First-principles data

With r²SCAN, we obtain for Gd3BiO6 (P-3m1) a formation energy of -3.06 eV per atom. Calculations on Nb4W2NiTl2 (I4/mmm) with r²SCAN yield a maximum local magnetic moment of 0.50 μ_B, a magnetization of 0.00 T, a magnitude of the spin polarization at the Fermi level of 0.00 % and an energy change from FM to the most stable non-FM ordering of -25 meV per magnetic atom.